At the LDA level, CsBiTe₂ (cesium bismuth telluride) (space group R-3m) shows a C33 of 54.88 GPa, a C44 of 23.44 GPa, a ν_VRH of 0.283, a polycrystalline P-wave velocity of 2.888 km s⁻¹, an aggregate shear-wave velocity V_S of 1.589 km s⁻¹ and a θ_D from elastic constants of 156.1 K.